{"formula": "GaSbO4", "sg": "C2/m", "xc": "r²SCAN", "formation energy [eV per atom]": -1.72}
{"formula": "Y4LuP5", "sg": "I4/m, #87", "xc": "GGA-PBEsol", "formation energy [eV per atom]": -1.68}
{"formula": "tetragonal InTe", "sg": "I4/mcm", "xc": "GGA-PBEsol", "formation energy [eV per atom]": -0.25, "observed": "formation enthalpy -17.2 kcal/mol, or -0.373 eV/atom (298 K)"}
{"formula": "Ru3OsTe4Se4", "sg": "C2/m, #12", "xc": "r²SCAN", "formation energy [eV per atom]": -0.32}